Simulation summary

rev-vdW-DF2 run on WTe2, sheet finished: mean in-plane stiffness (2D Young's modulus) = 88.43 N/m
GGA-PBE run on VTe₂, 2D slab finished: mean in-plane stiffness (2D Young's modulus) = 54.62 N/m, max. atomic spin moment m_s = 1.039 μB
PBEsol+D3(BJ) run on As, 2D slab finished: mean in-plane stiffness (2D Young's modulus) = 41.73 N/m
r²SCAN run on InGaS2, sheet finished: mean in-plane stiffness (2D Young's modulus) = 70.83 N/m